Within the study of doping limits (r2SCAN, against HSE06's band edges), Zn2SnS4 (I-4, No. 82) is found to have a VBM-referenced Fermi energy at the hole-doping limit of 0.83 eV, a CBM energy minus n-type Fermi-level pinning energy of 0.10 eV and a lower of the n-type and p-type doping limits of 0.10 eV.
Within DFT-HSE06, CaZr(AsO4)2 (I-4m2) is found to have a ΔEf of -2.25 eV/atom.
Within r2SCAN+rVV10, the (001) surface plane of BiAlS3 (P2_1/m, No. 11) is found to have a surface energy γ of 0.12 J/m2.
W6B4N13 (P-6, No. 174) was studied in DFT-r2SCAN, where its volume per atom equals 10.7 Å3/atom.
Within DFT-r2SCAN, Li28Zr17N32 (Cm, No. 8) is found to have a ΔEf of -1.35 eV/atom.
Within GLLB-SC, NaAgSnTe2 (Pnma, No. 62) is found to have a calculated ΔEg (smallest vertical gap minus band gap, GLLB-SC) of 0.19 eV.
Pb4La4Th5O20 (Cmcm, No. 63) was studied in DFT-r2SCAN, where its bulk modulus B0 equals 49 GPa.
Within DFT-r2SCAN, the (010) surface of ScGe (Cmcm) (remark: on (010), next to Sc) is found to have an activation barrier Ea for dissociative adsorption of H2(g) calculated with the r2SCAN functional of 0.48 eV, an activation barrier Ea for H2(ads) dissociation calculated with the r2SCAN functional of 0.70 eV, a r²SCAN transition state energy for dissociative chemisorption of H2 of 0.48 eV and a r2SCAN energy of H2 fragments coadsorbed on neighboring sites of -0.17 eV.
Cs3InO3 (Cmce) was studied in DFT-HSE06, where its calculated min. direct gap equals 3.74 eV, its crystal density equals 5.32 g/cm3 and its signed distance to the hull of all other phases (positive above) equals 39 meV per atom.
Within DFT-PBEsol, VCoB3 (Cmcm, No. 63) is found to have a bulk modulus B0 of 311 GPa.
Within r2SCAN+rVV10, Zn5TeS6 (C2/c, No. 15) is found to have a net magnetization of 0.00 Bohr magnetons per atom.
NaV2O5 (P-1) was studied in DFT-r2SCAN, where its modulus of elasticity in shear equals 32 GPa and its E-modulus equals 79 GPa.